Calculated properties

(110) silicon with a SiO₂ overlayer, Si dangling bond (backed by three Si, a centre of the Pb family) near the interface, 0.7 Å into the Si from interface 2, total charge 0, reaction: Si• + H2 → Si-H + H
functional: HSE06 + transition-state theory with a kT/h prefactor
remark: one path at one site in one model; the bonds that change differ from those named; the released atom ends up bonded, not free; this method missed its lab check
order of magnitude, log10(k/s⁻¹), of the forward rate with zero-point vibrational energy correction at 125 °C: 2.6
order of magnitude, log10(k/s⁻¹), of the forward rate with zero-point vibrational energy correction at 400 °C: 7.0
decadic logarithm of the ZPVE-corrected rate constant of the reverse reaction in s⁻¹ at 125 °C: 7.0
decadic logarithm of the ZPVE-corrected rate constant of the reverse reaction in s⁻¹ at 400 °C: 9.7